When a NiSn2(0 1 0) slab (Pnma, no. 62) (8.0 Å thick) is calculated with DFT (LDA), the density of states within about 0.2 eV of the Fermi energy is 0.576 states/eV per atom.